First-principles data

formula & space group & system & functional & result \\
\hline
Mg$_{5}$As$_{3}$H & P$\bar{4}$3m & - & r²SCAN+rVV10 & cell volume per atom 21.1 A^3/atom \\
SrMoF$_{6}$ & Fm$\bar{3}$m & - & r²SCAN+U & magnetization M 0.00 μB/atom \\
LiOsWO$_{6}$ & P2$_{1}$/c & - & r²SCAN+rVV10 & largest atom-resolved magnetic moment 0.75 Bohr magnetons; μ_0M_s 0.00 T; ferromagnetic stabilization energy relative to the lowest competing magnetic order -104 meV per magnetic atom \\
FeCO$_{3}$ & C2/c & - & r²SCAN+U & maximal altermagnetic spin-splitting energy 0.11 eV; average AM spin splitting 0.025 eV; energy gain of the most stable altermagnetic configuration over the lowest non-altermagnetic one 0.8 meV per magnetic atom \\
PtAlSb & F-43m & - & DFT (r2SCAN) & cell volume per atom 20.0 A^3/atom \\
CaCoH$_{3}$ & Pm$\bar{3}$m & NM calculation & DFT (r2SCAN) & calculated density 4.05 g cm⁻³; E$_{coh}$ 3.18 eV/atom; N(E$_{F}$) 0.283 per eV per atom \\
BiAuTe$_{2}$ & Pnma & - & r²SCAN+rVV10 & calculated density 8.56 g cm⁻³; decomposition energy ΔE$_{d}$ (compound minus competing phases) 92 meV atom⁻¹; E$_{coh}$ 2.94 eV/atom \\
TiRuAs & Pnma & - & DFT (r2SCAN) & calculated band gap E$_{g}$ 0.00 eV \\